crystal & case & functional & remark & result \\
\hline
amorphous In-Zn oxide (In:Zn = 1:1) & O atom (neighbours Zn at 1.98 Å (which has 4 O), Zn at 2.10 Å (4 O), In at 2.20 Å (6 O), In at 2.31 Å (5 O)), defect-free, quenched sample 5, 1 eV broadening, energy scale calibrated to ZnO's measured peak & r²SCAN with a full core hole & not checked against measurements; a learned potential made the glass & X-ray absorption cross-section σ at O K-edge peak 1 of 3 1.15 Mb; O K-edge XANES peak height (absolute cross section, 2nd of 3 peaks) 0.71 Mb; O K-edge absorption cross section at the 3rd of 3 peaks 0.35 Mb \\
amorphous In$_2$O$_3$ & O atom (neighbours In at 2.09 Å (which has 5 O), In at 2.15 Å (5 O), In at 2.19 Å (5 O), In at 2.31 Å (6 O)), quenched structure 7, no defects, broadening of 1 eV, energy axis shifted so the ZnO peak matches experiment & r²SCAN with a full core hole & not checked against measurements; a learned potential made the glass & X-ray absorption cross-section σ at O K-edge peak 1 of 2 1.13 Mb; O K-edge XANES peak height (absolute cross section, 2nd of 2 peaks) 0.84 Mb \\
amorphous In-Ga-Zn oxide (In:Ga:Zn = 3:2:1) & O atom (neighbours Ga at 1.82 Å (which has 4 O), Zn at 2.05 Å (4 O), Zn at 2.12 Å (5 O), In at 2.18 Å (5 O); 2.57 Å from the defect) at an O vacancy (charge 0; the missing O was bonded to 2 In and 1 Ga; nearest metals In at 1.7 Å, In at 1.8 Å, Ga at 2.4 Å, In at 3.0 Å and Ga at 3.4 Å), 1 eV broadening, energy scale calibrated to ZnO's measured peak & LAK with a full core hole on r²SCAN geometries & not checked against measurements; a learned potential made the glass & X-ray absorption cross-section σ at O K-edge peak 1 of 2 1.07 Mb; O K-edge XANES peak height (absolute cross section, 2nd of 2 peaks) 0.36 Mb \\
amorphous mixed oxide of indium, gallium and zinc in the atomic proportions 1:3:6 & O atom (of a hydroxyl; neighbours Zn at 1.96 Å (which has 4 O), In at 2.03 Å (4 O); H at 0.993 Å; 0.99 Å from the defect) at interstitial H (charge +1; as a hydroxyl; nearest metals Zn at 2.5 Å, Ga at 2.7 Å, In at 2.8 Å, Zn at 3.0 Å and Zn at 3.1 Å), convolved with a 1 eV broadening function, energies calibrated on the observed peak of ZnO & r²SCAN with a full core hole & not checked against measurements; a learned potential made the glass & X-ray absorption cross-section σ at O K-edge peak 1 of 2 1.28 Mb; O K-edge XANES peak height (absolute cross section, 2nd of 2 peaks) 0.50 Mb \\
amorphous Ga-Zn mixed oxide with a molar Ga-to-Zn ratio of 2:1 & O atom (neighbours Ga at 1.87 Å (which has 5 O), Zn at 1.87 Å (3 O), Zn at 1.93 Å (4 O)), quenched structure 2, no defects, broadening of 1 eV, energy axis shifted so the ZnO peak matches experiment & r²SCAN with a full core hole & not checked against measurements; a learned potential made the glass & X-ray absorption cross-section σ at O K-edge peak 1 of 3 0.91 Mb; O K-edge XANES peak height (absolute cross section, 2nd of 3 peaks) 0.84 Mb; O K-edge absorption cross section at the 3rd of 3 peaks 0.62 Mb \\
amorphous mixed oxide of indium, gallium and zinc in the atomic proportions 10:1:1 & O atom (neighbours Ga at 2.00 Å (which has 5 O), In at 2.09 Å (5 O), In at 2.15 Å (5 O), In at 2.36 Å (6 O)), quenched structure 6, no defects, broadening of 1 eV, energy axis shifted so the ZnO peak matches experiment & r²SCAN with half a core hole & not checked against measurements; a learned potential made the glass & X-ray absorption cross-section σ at O K-edge peak 1 of 2 1.10 Mb; O K-edge XANES peak height (absolute cross section, 2nd of 2 peaks) 0.99 Mb \\
amorphous In-Zn mixed oxide with a molar In-to-Zn ratio of 1:2 & O atom (neighbours Zn at 1.97 Å (which has 4 O), In at 2.07 Å (5 O), Zn at 2.10 Å (5 O), Zn at 2.41 Å (4 O); 2.37 Å from the defect) at an O vacancy (charge +2; the missing O was bonded to 2 In and 2 Zn; nearest metals Zn at 2.3 Å, Zn at 2.3 Å, In at 2.7 Å, In at 3.0 Å and Zn at 3.0 Å), convolved with a 1 eV broadening function, energies calibrated on the observed peak of ZnO & r²SCAN with half a core hole & not checked against measurements; a learned potential made the glass & X-ray absorption cross-section σ at O K-edge peak 1 of 3 1.34 Mb; O K-edge XANES peak height (absolute cross section, 2nd of 3 peaks) 0.70 Mb; O K-edge absorption cross section at the 3rd of 3 peaks 0.70 Mb \\
low-density amorphous InGaZnO$_4$ (4.75 g/cm³) & O atom (neighbours In at 2.01 Å (which has 5 O), In at 2.09 Å (6 O), In at 2.11 Å (6 O)), quenched structure 6, no defects, broadening of 1 eV, energy axis shifted so the ZnO peak matches experiment & LAK with a full core hole on r²SCAN geometries & not checked against measurements; a learned potential made the glass & X-ray absorption cross-section σ at O K-edge peak 1 of 2 1.09 Mb; O K-edge XANES peak height (absolute cross section, 2nd of 2 peaks) 0.60 Mb \\
amorphous mixed oxide of indium, gallium and zinc in the atomic proportions 2:3:1 & O atom (of a hydroxyl; neighbours In at 2.09 Å (which has 6 O), Ga at 2.15 Å (5 O), In at 2.29 Å (6 O); H at 0.978 Å; 0.98 Å from the defect) at interstitial H (charge +1; as a hydroxyl; nearest metals Ga at 2.5 Å, In at 2.6 Å, Ga at 2.7 Å, In at 2.9 Å and Ga at 2.9 Å), convolved with a 1 eV broadening function, energies calibrated on the observed peak of ZnO & r²SCAN with half a core hole & not checked against measurements; a learned potential made the glass & X-ray absorption cross-section σ at O K-edge peak 1 of 2 0.82 Mb; O K-edge XANES peak height (absolute cross section, 2nd of 2 peaks) 1.23 Mb \\
amorphous In-Ga mixed oxide with a molar In-to-Ga ratio of 1:1 & O atom (neighbours Ga at 1.88 Å (which has 4 O), In at 2.08 Å (4 O), In at 2.13 Å (4 O); 2.35 Å from the defect) at an O vacancy (charge 0; the missing O was bonded to 3 In and 1 Ga; nearest metals In at 1.6 Å, In at 2.0 Å, Ga at 2.4 Å, In at 2.4 Å and In at 3.7 Å), convolved with a 1 eV broadening function, energies calibrated on the observed peak of ZnO & LAK with a full core hole on r²SCAN geometries & not checked against measurements; a learned potential made the glass & X-ray absorption cross-section σ at O K-edge peak 1 of 2 0.93 Mb; O K-edge XANES peak height (absolute cross section, 2nd of 2 peaks) 0.74 Mb \\
amorphous In-Ga mixed oxide with a molar In-to-Ga ratio of 1:5 & O atom (neighbours Ga at 1.83 Å (which has 4 O), Ga at 1.86 Å (4 O), In at 2.15 Å (6 O)), quenched structure 6, no defects, broadening of 1 eV, energy axis shifted so the ZnO peak matches experiment & LAK with a full core hole on r²SCAN geometries & not checked against measurements; a learned potential made the glass & X-ray absorption cross-section σ at O K-edge peak 1 of 4 1.30 Mb; O K-edge XANES peak height (absolute cross section, 2nd of 4 peaks) 0.83 Mb; O K-edge absorption cross section at the 3rd of 4 peaks 0.61 Mb; σ$_{abs}$ at the 4th of 4 O K-edge maxima 0.43 Mb \\
amorphous mixed oxide of indium, gallium and zinc in the atomic proportions 2:2:1 & O atom (neighbours Ga at 1.82 Å (which has 4 O), Ga at 2.06 Å (5 O), Zn at 2.06 Å (4 O), In at 2.25 Å (6 O)), quenched structure 7, no defects, broadening of 1 eV, energy axis shifted so the ZnO peak matches experiment & r²SCAN with half a core hole & not checked against measurements; a learned potential made the glass & X-ray absorption cross-section σ at O K-edge peak 1 of 4 1.18 Mb; O K-edge XANES peak height (absolute cross section, 2nd of 4 peaks) 0.88 Mb; O K-edge absorption cross section at the 3rd of 4 peaks 0.79 Mb; σ$_{abs}$ at the 4th of 4 O K-edge maxima 0.61 Mb \\
amorphous mixed oxide of indium, gallium and zinc in the atomic proportions 1:2:1 & O atom (neighbours Ga at 1.85 Å (which has 4 O), Ga at 1.87 Å (5 O), Zn at 2.00 Å (4 O), Ga at 2.14 Å (5 O)), quenched structure 7, no defects, broadening of 1 eV, energy axis shifted so the ZnO peak matches experiment & LAK with a full core hole on r²SCAN geometries & not checked against measurements; a learned potential made the glass & X-ray absorption cross-section σ at O K-edge peak 1 of 3 1.08 Mb; O K-edge XANES peak height (absolute cross section, 2nd of 3 peaks) 1.00 Mb; O K-edge absorption cross section at the 3rd of 3 peaks 0.48 Mb \\
amorphous In-Zn mixed oxide with a molar In-to-Zn ratio of 1:5 & O atom (neighbours Zn at 1.95 Å (which has 4 O), Zn at 1.96 Å (4 O), Zn at 2.06 Å (4 O), Zn at 2.10 Å (4 O)), quenched structure 2, no defects, broadening of 1 eV, energy axis shifted so the ZnO peak matches experiment & r²SCAN with half a core hole & not checked against measurements; a learned potential made the glass & X-ray absorption cross-section σ at O K-edge peak 1 of 3 1.16 Mb; O K-edge XANES peak height (absolute cross section, 2nd of 3 peaks) 1.28 Mb; O K-edge absorption cross section at the 3rd of 3 peaks 0.52 Mb \\
amorphous In-Ga mixed oxide with a molar In-to-Ga ratio of 3:1 & O atom (neighbours Ga at 1.85 Å (which has 4 O), In at 2.08 Å (6 O), In at 2.16 Å (6 O)), quenched structure 6, no defects, broadening of 1 eV, energy axis shifted so the ZnO peak matches experiment & r²SCAN with half a core hole & not checked against measurements; a learned potential made the glass & X-ray absorption cross-section σ at O K-edge peak 1 of 2 1.14 Mb; O K-edge XANES peak height (absolute cross section, 2nd of 2 peaks) 1.14 Mb \\
amorphous In-Ga-Zn oxide (In:Ga:Zn = 3:1:2) & O atom (neighbours Ga at 1.92 Å (which has 5 O), Zn at 2.07 Å (4 O), In at 2.14 Å (5 O), Zn at 2.22 Å (5 O)), defect-free, quenched sample 6, 1 eV broadening, energy scale calibrated to ZnO's measured peak & r²SCAN with a full core hole & not checked against measurements; a learned potential made the glass & X-ray absorption cross-section σ at O K-edge peak 1 of 3 1.35 Mb; O K-edge XANES peak height (absolute cross section, 2nd of 3 peaks) 0.62 Mb; O K-edge absorption cross section at the 3rd of 3 peaks 0.35 Mb \\